BEEF-vdW gives Co1 Mo1 W2 [R-3m] a mean density of states in a window of roughly ±0.2 eV centred on E<sub>F</sub> of 0.946 states/eV per atom, a Fermi-surface average of v<sub>F</sub> of 4.109 10⁵ m/s, a degree of spin polarisation around E<sub>F</sub> of -10.19 % and a maximum atom-resolved spin moment of 1.005 μB. GLLB-SC gives As6 Ge3 Mg4 P2 Si1 [P1] a m<sub>h</sub>* (harmonic average over directions) of 0.280 m₀. PET-OMAD-S (machine-learned potential) predicts that Cu2 Pd1 Sn4 [C2/m] has a mean atomic volume of 19.5 Å³ per atom. vdW-DF-C09 gives cubic BaPbO3 [Pm-3m] a formation energy per atom of -2.00 eV/atom.